DFT results

Crystal; Symmetry; System; Functional; Remark; Mean electron mass [electron masses]
BaCuPTe4; I-4; -; LAK; -; 1.20
C3H3BrN2S3; P21/m; under biaxial strain of -1.5% in the (001) plane; r2SCAN+D3(BJ); doubtful; 3.56
Ba3Sr2PbO6; C2; -; DFT (PBEsol); -; 0.66
BaSrZn2Cl8; I-4; -; GLLB-SC; -; 0.51
C10H8BrN3O2; P21/m; +2% biaxial strain in the (001) plane, other dimensions held; rVV10; doubtful; 9.15
Sr3Hf2S7; I4/mmm; lattice fixed to that of Ba3Hf2S7; SCAN+rVV10; -; 0.27
C22H12Te4; P-1; -; DFT (LDA); -; 1.47
Na4LiI5; R-3m; -; DFT (PBEsol); -; 0.26